First-principles data

| Formula | Symmetry | System | Method | Remark | Isotropic ²⁹Si hyperfine coupling a [MHz] | Axial ²⁹Si hyperfine coupling b (A∥ = a + 2b) [MHz] |
|---|---|---|---|---|---|---|
| 4H-silicon carbide | P63mc, no. 186 | Cl(C)–P(Si) complex, 4H polytype, charge -1, spin 1/2, on the hexagonal site of C and the quasi-cubic site of Si, about C1 symmetry, nucleus: Si with 4 C at 1.88 to 1.89 Å, 2.68 Å from the atom with the most spin | DFT-HSE06 | the isotropic part lacks core polarization | -25.2 | -1.46 |